Calculated properties

## La2MgPd4Al3 (space group P-4m2), (112) surface, ending in Al over Pd
r2SCAN meta-GGA results
surface energy: 1.1 J/m²

## PtSnS (space group Pca21), (100) surface, terminated by SnS over Pt, from the bulk band edges
r2SCAN meta-GGA results
electron affinity: 4.5 eV

## pseudowollastonite-type BaGeO3 (space group C2/c), interstitial Ge
r²SCAN with HSE06 band edges results
remark: further charges may be stable
transition level above valence band (+4/+2): 1.34 eV
transition level below conduction band (+4/+2): 4.07 eV
transition level above valence band (+2/+1): 3.89 eV
transition level below conduction band (+2/+1): 1.53 eV
transition level above valence band (+1/0): 3.95 eV
transition level below conduction band (+1/0): 1.47 eV

## BiSbSe3 (space group Pnma), (103) surface, ending in Se (out of BiSbSe) over Sb, Se, Bi, Se and Se, from the bulk band edges
r²SCAN+rVV10 results
ionization potential: 5.4 eV

## NdBi2O4Cl (space group P4/mmm), (114) surface, ending in BiO2 over NdCl, from the bulk band edges
r2SCAN meta-GGA results
remark: 4f levels left out
electron affinity: 4.0 eV

## wurtzite GaN, pair made of a nitrogen vacancy and a hydrogen interstitial defect (V_N–H_i)
HSE06 hybrid DFT results
remark: the atom fills the vacancy
binding energy (positive if they attract) (Fermi level at the valence band's top): -0.06 eV
binding energy (positive if they attract) (Fermi level at mid-gap): 0.80 eV

## β-Ga2O3 (space group C2/m), pair made of gallium-site tin and interstitial oxygen (Sn_Ga–O_i)
HSE06 hybrid DFT results
remark: shallow levels aren't counted
highest stable charge: 2 e
lowest stable charge: -1 e

## AgIn5Te8 (space group P-42m), (101) surface, terminated by 2 Te over 2 In, from the bulk band edges
r²SCAN+rVV10 results
electron affinity: 4.6 eV